At the PBE0 level, Cu2GaAlO4 in P-3m1, No. 164 shows a calculated minimum direct band gap of 4.638 eV. At the HSE06@PBE level, cinnabar-type HgO in P3121, No. 152 shows a calculated energy gap of 2.19 eV. Experimentally, HgO (Pnma) has a band gap of 2.21 eV (300 K). At the PBE level, tetragonal YOCl (under +2.25% shear between [001] and [100]) (remark: without LO-TO splitting) shows a highest Γ-point phonon frequency of 505 cm⁻¹. According to SevenNet-0 (machine-learned potential), Mn6SnGeC2 in P4/mmm, No. 123 (+3% strain along the [001] axis, no transverse cell relaxation) has a strain energy per atom of 9.031 meV/atom and an axial stress under uniaxial loading (tensile positive) of 8.117 GPa. According to PBEsol, Zr3CrN4 in C2/m, No. 12 (external pressure of 10 GPa) (remark: doubtful) has a maximum atom-resolved spin moment of 1.825 Bohr magnetons. At the optB86b-vdW level, MgFeO2 in R-3m (+1% uniaxial strain along [1-100]) shows a DOS near EF (about ±0.2 eV) of 0.461 states/eV per atom, an average band velocity magnitude at EF of 1.915 10⁵ m/s, a spin polarisation near the Fermi level of -100 % and a maximum atom-resolved spin moment of 3.549 Bohr magnetons. At the PET-OMat-S (machine-learned potential) level, ZrTi3Si3Ge in Pm (+1.2% biaxial strain in the (001) plane) shows a V/N of 16.2 Å³ per atom. According to LAK, LaBiAl2O6 in P4/mmm, No. 123 has a conduction-band effective mass of 0.46 m_e.